DFT results

Crystal  Space group  Functional  Result
LiTlZn2S4  I-42m  r2SCAN+rVV10  B$_{0}$ 58 GPa
Fe$_{7}$GeS$_{32}$Sc$_{15}$Tl  No. 8  r2SCAN  ΔE$_{f}$ -1.59 eV per atom